DFT results

formula  symmetry  system  method  remark  result
Ti2TaC2Si  P3m1  -  LDA  -  density of states within about 0.4 eV of the Fermi level 0.332 states/eV per atom
LiCaO2  P4/mmm  -  PBE+D4  -  density of states within about 0.4 eV of the Fermi level 0.657 states/eV per atom; highest zone-centre vibration of the computed cell 626.9 cm⁻¹
Al3V3P8  R3  -  LAK  -  density of states within about 0.4 eV of the Fermi level 0.253 states/eV per atom; spin polarisation near the Fermi level 91.32 %; largest spin moment on one atom 2.295 μB
BaFe2S3  Cmcm  +3% shear strain between [100] and [001]  PBEsol  -  density of states within about 0.4 eV of the Fermi level 0.607 states/eV per atom; energy relative to the unstrained cell 2.384 meV/atom; shear stress 1.343 GPa
NbMo2ReS8  P3m1  -  PBE+D3(BJ)  -  density of states within about 0.4 eV of the Fermi level 0.392 states/eV per atom
Si5GeSb8  Pm  +1% uniaxial strain along [100]  SCAN  doubtful  density of states within about 0.4 eV of the Fermi level 0.287 states/eV per atom
W2Sn2S7Se  Pm  -  LAK  -  density of states within about 0.4 eV of the Fermi level 0.271 states/eV per atom
PdSe  P42/m  [100] axis strained uniaxially by -2%  PBE  -  density of states within about 0.4 eV of the Fermi level 0.220 states/eV per atom
Ti3Mo3Co7  R3m  -  PBE  -  density of states within about 0.4 eV of the Fermi level 1.197 states/eV per atom
NbZr2HfO8  R-3m  at a pressure of 5 GPa  PBEsol  doubtful  density of states within about 0.4 eV of the Fermi level 0.315 states/eV per atom
VTaSe5  Cmcm  at a pressure of 6 GPa  r²SCAN  -  density of states within about 0.4 eV of the Fermi level 0.558 states/eV per atom
Cu7Ag2NiPt2  Pmm2  -  r²SCAN  -  density of states within about 0.4 eV of the Fermi level 0.427 states/eV per atom
WVO5  Pmn21  spin-restricted  PBE+U  -  density of states within about 0.4 eV of the Fermi level 0.328 states/eV per atom
Pt4TiZr3Si4  Pm  +2% equibiaxial strain in (001)  r²SCAN  doubtful: the average over energy may be far from the value at the Fermi level itself, and can even change the other way  density of states within about 0.4 eV of the Fermi level 0.314 states/eV per atom
As8Te9  R-3m  -  PBE+D3(BJ)  -  density of states within about 0.4 eV of the Fermi level 0.186 states/eV per atom
VTiW2O8  Immm  -  r²SCAN  not the ground state  density of states within about 0.4 eV of the Fermi level 0.271 states/eV per atom; spin polarisation near the Fermi level 48.02 %; largest spin moment on one atom 1.507 μB